| Formula | Symmetry | Case | Functional | Remark | Result |
|---|---|---|---|---|---|
| an interstitial H2 molecule in amorphous In-Ga-Zn oxide (In:Ga:Zn = 1:3:6) | - | mean over sites beside voids | HSE06 (relaxed in HSE06) + transition-state theory with r2SCAN prefactors | a learned potential made the glass; not checked against measurements | common logarithm of the H2 → M–H + hydroxyl hop rate per second over the lowest barrier, q = 0, 100 °C 5.5; common logarithm of the H2 → M–H + hydroxyl hop rate per second over the lowest barrier, q = 0, 250 °C 7.2; common logarithm of the H2 → M–H + hydroxyl hop rate per second over the lowest barrier, q = 0, 400 °C 8.1 |
| pristine ruthenium (0001) substrate | - | Cl atom (in Cl2Si; bonded to Si) of reacted SiH2Cl2 (split into Cl2Si (on Ru) and 2 × H (on Ru)), coverage = 0.99/nm2 | r2SCAN ΔSCF on r2SCAN+rVV10 geometries | not checked against measurements; other products may be lower | chemical shift of the chlorine 2p3/2 binding energy relative to chlorine bonded to silicon in SiH2Cl2 vapour, corrected by adding the work function of the adsorbate-free surface -2.50 eV; initial-state contribution to the Cl 2p3/2 core-level shift relative to Cl bonded to Si in gas-phase SiH2Cl2, with the work function of the adsorbate-free surface added 0.05 eV; Cl 2p3/2 BE shift due to final-state effects, referenced to Cl bound to Si in SiH2Cl2 vapor (WF of the adsorbate-free surface added to the BE) -2.55 eV |
| clean (0001) surface of cobalt | - | reaction MoO2Br2 → MoO2Br* + Br*, cell footprint 0.84 nm², gas pressure set to 10 Pa | transition-state theory on optB88-vdW//r2SCAN+rVV10 | r2SCAN+rVV10 missed its lab check on sticking probabilities; the adsorbed molecule has a nearly broken bond | log10 of the site-normalised forward rate (s⁻¹) at 250 °C, reverse step neglected 4.1 |
| gas-phase reaction SiI4 → SiI3 + I | - | - | PBE0-D3(BJ) | - | ΔH_298K of reaction 262.6 kJ mol⁻¹; ΔS_reaction (T = 298 K, P = 1 bar) 154 J/(mol K) |
| the reaction CHNH2* → CNH2* + H* on Si-terminated CoSi2(111) | - | - | rev-vdW-DF2 | not checked against measurements | ΔEr (each adsorbed species calculated separately) 0.06 eV |
| orthorhombic GaNi2Y2 | Immm | r²SCAN geometry, a < b < c setting | HSE06 hybrid DFT | - | average carrier speed at the Fermi level 5.93 ×10⁵ m/s |
| anatase-type TiO2 containing 2 interstitial H and 1 Ti-site Ca for every 16 formula units | - | lowest in energy of the arrangements tried, cell shape and volume relaxed, space group C2 | r2SCAN+rVV10 | not checked against measurements | oxygen character of the valence-band-edge states 0.97; relative contribution of Ti orbitals to the CB edge 0.96 |
| 4H-SiC | - | chlorine at the carbon position adjacent to a silicon vacancy, 4H polytype, charge +2, spin 3/2, on the hexagonal site of Si and the quasi-cubic site of C, about Cs symmetry, nucleus: C with 4 Si at 1.88 to 1.89 Å, 2.9 Å from the atom with the most spin, mean of 3 alike | HSE06 hybrid DFT | a state with opposed spins is lower; the ground state is unsure | principal ¹³C hyperfine coupling constant of smallest magnitude 4.30 MHz; principal ¹³C hyperfine coupling constant of intermediate magnitude 4.39 MHz; largest-magnitude principal value of the ¹³C hyperfine tensor 9.04 MHz; core polarisation term of the ¹³C isotropic HFCC -1.51 MHz |
| amorphous indium gallium zinc oxide with an atomic ratio of In:Ga:Zn = 2:1:2 | - | O atom (neighbours Zn at 2.03 Å (which has 4 O), In at 2.09 Å (5 O), In at 2.12 Å (5 O), In at 2.34 Å (6 O); 2.43 Å from the defect) at an O vacancy (charge +2; the missing O was bonded to 2 In and 2 Zn; nearest metals In at 2.4 Å, Zn at 2.7 Å, In at 2.8 Å, Zn at 3.2 Å and In at 3.6 Å) | r2SCAN meta-GGA | not checked against measurements; a learned potential made the glass; includes a lasting rearrangement of the glass; without the cell's charged background, about 0.2 eV higher per unit of positive charge; with the core hole its sign may differ | ΔEB(O 1s, initial state) with respect to the pristine-film O average 0.60 eV; O 1s binding energy shift without final-state effects, relative to the same atom in the absence of the defect 0.51 eV |
| clean (110) surface of molybdenum in comparison with amorphous InGaZnO4 bearing 6.9 OH per square nanometer | - | initial uptake of Mo(CO)6 with no inhibitor, precursor supplied at 10 Pa | transition-state theory on rev-vdW-DF2//r2SCAN+rVV10 (no better than guessing on published processes) | this method missed its lab check on sticking probabilities; first steps on ideal surfaces, not a film's selectivity; one patch of a glass that a learned potential made; the slab has a lower form; this approach missed its lab check on selectivity; uptake on Mo(110) may be too high | log10[uptake rate on Mo(110) / uptake rate on InGaZnO4] at 150 °C 11.8; log10[uptake rate on Mo(110) / uptake rate on InGaZnO4] at 250 °C 10.4; log10[uptake rate on Mo(110) / uptake rate on InGaZnO4] at 350 °C 9.3 |
| 180° domain wall on (010) in polar orthorhombic (Pca21) HfO2 | - | wall preserving the tetragonal pattern but offsetting the polar layers by half a cell, Δa/a = 0% and Δb/b = -3% at right angles to the polar axis | HSE06 on r2SCAN+rVV10 geometries | not checked against measurements | calculated band gap (of a single domain, on the supercell's k-mesh) 6.07 eV; calculated band gap (with the walls, on the supercell's k-mesh) 6.02 eV; valence band edge relative to the single-domain value 0.08 eV; CBM relative to the single-domain CBM 0.02 eV |
| gas-phase dissociative ionization e⁻ + MeNHNH2 → NH2NHCH2⁺ + H + 2 e⁻ | - | parent molecule: methylhydrazine | B2GP-PLYP-D3(BJ)//ωB97X-D3(BJ) | this method's mean absolute error is over its lab check's limit | thermodynamic energy threshold E_thr at 0 K 9.76 eV |
| isolated neutral Li–Li diatomic system | - | lowest electronic state identified | scalar-relativistic r2SCAN | - | energy of the highest occupied orbital at an internuclear distance of 0.25 Å -6.87 eV; energy of the highest occupied orbital at an internuclear distance of 0.3 Å -6.22 eV; energy of the highest occupied orbital at an internuclear distance of 0.35 Å -5.78 eV; energy of the highest occupied orbital at an internuclear distance of 0.4 Å -5.47 eV; energy of the highest occupied orbital at an internuclear distance of 0.45 Å -5.24 eV; energy of the highest occupied orbital at an internuclear distance of 0.5 Å -4.10 eV |
| regular Si-Si bond with added 2 F near the interface of SiO2 on Si(001) (model 2) | - | at a depth of 1.9 Å in the Si from interface 1 | r2SCAN meta-GGA | one site in one model; not checked against measurements | total energy gain from adding 2 free F atoms, charge state +2 throughout 9.31 eV; total energy gain from adding 2 free F atoms, charge state 0 throughout 9.94 eV; binding energy (positive if bound) relative to 2 free F atoms (Fermi level at the VBM of Si) 9.94 eV; binding energy (positive if bound) relative to 2 free F atoms (Fermi level at mid-gap of Si) 9.94 eV; binding energy (positive if bound) relative to 2 free F atoms (Fermi level at the CBM of Si) 9.94 eV |
| the reaction Ni(acac)2* → Ni(CH3C(O)CHC(CH2)O)(acac)* + H* on Ni(111) | - | acac: acetylacetonate | rev-vdW-DF2 | this method missed its lab check | ETS − EIS, with the adsorbed reactant as initial state 0.44 eV; apparent activation barrier, referenced to the gas-phase reactant -1.73 eV |
| clean (111) surface of copper | - | reaction [I]* + Hf(NMe2)4 → NMe2* + [I]Hf(NMe2)3 (Hf(NMe2)4 = tetrakis(dimethylamido)hafnium) at a full inhibitor layer of iodoethane (bound by EtI → C2H5* + I*; 2.7 per nm²), cell footprint 1.48 nm², gas pressure set to 10 Pa | transition-state theory on rev-vdW-DF2//r2SCAN+rVV10 | not checked against measurements; from a constrained structure, not a true saddle; with estimated vibrations | log10(k/s⁻¹) from the adsorbed state at 250 °C -5.4 |
| amorphous SiO2 with 4.1 OH/nm² | - | reaction O-H* + (O)2Hf(NEtMe)2* → (O)3Hf(NEtMe)* + HNEtMe (later ligand exchange; following O-H* + Hf(NEtMe)4 → O-Hf(NEtMe)3* + HNEtMe and then O-H* + O-Hf(NEtMe)3* → (O)2Hf(NEtMe)2* + HNEtMe; the grafted Hf is bonded to two O of the surface), 1.45 nm² supercell | rev-vdW-DF2//r2SCAN+rVV10 | not checked against measurements; one patch of a glass that a learned potential made | overall reaction energy to separated products, best site found 0.14 eV |
| orthorhombic TiSi2 (111) | Fddd | C54 crystal indexed with b < a < c, cleaved between atomic layers separated by 0.28 Å, 18.6 Å slab ending in Si at top and bottom, after relaxation in the 1×1 cell, Ti atom 0.95 Å deeper than the outermost atom | r2SCAN meta-GGA | - | vertical shift from the bulk lattice site (positive towards the vacuum) -0.01 angstrom; magnitude of the lateral shift from the unrelaxed bulk position 0.07 angstrom; Bader charge 1.22 e; minimum Ti-Si distance 2.489 angstrom |
| isolated neutral I–Pt atom pair | - | lowest potential curve found, separated-atom asymptote set to zero | scalar-relativistic MP2 | not checked against measurements | interatomic potential at 0.45 Å 6143.7 eV; interatomic potential at 0.5 Å 4441.1 eV; interatomic potential at 0.7 Å 1439.8 eV; interatomic potential at 0.8 Å 859.9 eV; interatomic potential at 0.9 Å 534.2 eV; interatomic potential at 1 Å 339.2 eV |
| isolated neutral He–Cu atom pair | - | lowest potential curve found, separated-atom asymptote set to zero | scalar-relativistic CCSD(T) | not checked against measurements | interatomic potential at 1.2 Å 3.243 eV; interatomic potential at 1.3 Å 2.089 eV; interatomic potential at 1.4 Å 1.423 eV; interatomic potential at 1.5 Å 1.029 eV; interatomic potential at 1.6 Å 0.785 eV; interatomic potential at 1.8 Å 0.503 eV |
| clean (110) surface of molybdenum | - | reaction Mo(PhEt)2 → C16H19Mo* + H* (by C-H scission; Mo(PhEt)2 = bis(ethylbenzene)molybdenum) at a full inhibitor layer of acetylacetone (enol) (bound by Hacac → C5H7O2* + ½ H2; 3.3 per nm²), less one molecule per cell,, surface cell area 1.54 nm² | r2SCAN+rVV10 | - | TS bond length of the reacting C–H pair 1.45 angstrom; TS bond length of the reacting H–Mo pair 1.79 angstrom; TS bond length of the reacting C–Mo pair 2.62 angstrom |
| beta-Ga2O3 | C2/m | copper interstitial, charge state +1, free-carrier scattering neglected, defect concentration 1 × 10²⁰ cm⁻³ | r2SCAN + T-matrix and Boltzmann transport | this method missed its lab check on dopants that give free carriers; the defect's scattering is probably a little low; the longest shear waves are probably too slow | mean defect-induced phonon scattering rate at 1 THz 0.43 ns⁻¹ |
| amorphous indium gallium zinc oxide with an atomic ratio of In:Ga:Zn = 1:2:1 | - | O atom (bonded to 1 In, 1 Ga and 2 Zn; 3.28 Å from the defect) at interstitial H (charge -1; as H on metal; nearest metals Ga at 1.6 Å, Zn at 2.1 Å, Ga at 2.7 Å, Ga at 3.1 Å and Ga at 3.2 Å) | r2SCAN meta-GGA | such values missed their lab check; a learned potential made the glass; usually not the lowest form at this charge; includes a lasting rearrangement of the glass; the sign means little, as η is near 1 | NQCC C_Q for ¹⁷O -3.62 MHz; electric field gradient asymmetry parameter 0.92 |
| glassy In2O3 | - | O atom (bonded to 3 In; 2.97 Å from the defect) at an O vacancy (charge +2; the missing O was bonded to 4 In; nearest metals In at 2.0 Å, In at 2.4 Å, In at 2.5 Å, In at 2.7 Å and In at 3.2 Å) | r2SCAN meta-GGA | not checked against measurements; a learned potential made the glass; includes a lasting rearrangement of the glass; without the cell's charged background, about 0.2 eV higher per unit of positive charge; with the core hole its sign may differ | ΔEB(O 1s, initial state) with respect to the pristine-film O average -0.19 eV; O 1s binding energy shift without final-state effects, relative to the same atom in the absence of the defect -0.33 eV |
| the reaction Al(CH3CH(CH2)CH3)2(CH2CHCH2)* → Al(CH3CH(CH2)CH3)(CH2CHCH2)* + CH3CH(CH2)CH3* on Al/Co-terminated CoAl(110) | - | - | optB88-vdW//rev-vdW-DF2 | the same calculation in rev-vdW-DF2 missed its lab check | apparent activation barrier, referenced to the gas-phase reactant -2.62 eV |
| Si(100)-(2×1):Cl with one Cl per dimer atom | - | etch step (*Si)2(*SiCl)Si• + FNO(g) → (*Si)2(*SiCl)SiF + NO(g) (the dangling bond taking F from FNO), cell area 1.18 nm² | HSE06-D3(BJ)//r2SCAN+rVV10 | not checked against measurements; its electronic state is in doubt | energy of reaction from infinitely separated reactants to surface-bound products prior to desorption -3.00 eV; desorption energy of the gas-phase product 0.08 eV |
| reaction chain-C6* → CCCCC* + C* on Si-terminated tetragonal MoSi2(112) | - | chain-C6: a chain of bare carbon atoms | rev-vdW-DF2 | this method missed its lab check; the surface itself rearranges; only an estimate, as no saddle converged | ETS − EIS, with the adsorbed reactant as initial state 1.91 eV |
| cubic Ru2Mg3 | P4132 | r2SCAN-relaxed structure | r2SCAN + Boltzmann transport with a constant mean free path | not checked against measurements | three-axis-averaged transverse orbital Δρ/ρ(0) at Bℓ = 100 T nm (ℓ the mean free path) 0.82 %; three-axis-averaged transverse orbital Δρ/ρ(0) at Bℓ = 1000 T nm (ℓ the mean free path) 40 %; orbital Δρ/ρ (B ∥ I, three-axis average, Bℓ = 100 T nm) 0.52 %; orbital Δρ/ρ (B ∥ I, three-axis average, Bℓ = 1000 T nm) 13 % |
| SiO2 on GaN(1-100) | - | Si atom (bonded to 3 O at 1.59 to 1.63 Å and 1 N at 1.77 Å; 0.8 Å into the amorphous SiO2 from the interface) in a stack | HSE06 ΔSCF | atoms' shifts narrowly missed their lab check; one small model of the interface; the frozen core made Si's shifts 12% too large in test molecules | Si 2p BE shift (reference: mean peak position inside the amorphous SiO2 film) -0.67 eV |
| polar o-Hf0.5Zr0.5O2 with 18.8% of the cations replaced by Sb and 4.69% of the O sites left vacant as compensation | - | zero pressure, one Hf13Zr13Sb6O61 SQS | r2SCAN+rVV10 | - | effective coordination number of Sb 4.3; mean bond length of antimony atoms 2.119 angstrom; effective coordination number of Hf 6.5; mean bond length of hafnium atoms 2.125 angstrom; effective coordination number of Zr 6.3; mean bond length of zirconium atoms 2.132 angstrom |
| ZnInGaO4 | R3m | Fe on Ga's site, ordered model, neutral, 5 unpaired electrons, 1e20 defects/cm³, averaged over directions | PBEsol (partly with r2SCAN force constants) + T-matrix and Boltzmann transport | the same calculation in r2SCAN missed its lab check; leaves out scattering by the defect's spin or reorientation; the real, disordered material conducts heat much less well; probably a little high, from the phonon mesh | reduction in lattice thermal conductivity at 300 K 0.82 %; increase in inverse thermal conductivity at 300 K 0.36 m K/kW |
| gas-phase reaction TiMeCl3 → TiCl3 + Me | - | - | a collision-limit estimate on ωB97M(2)//PBE0-D3(BJ) | not checked against measurements | log10 of an upper bound on the high-pressure rate constant in s⁻¹ at 200 °C -6.7; log10 of an upper bound on the high-pressure rate constant in s⁻¹ at 300 °C -2.5; log10 of an upper bound on the high-pressure rate constant in s⁻¹ at 400 °C 0.5 |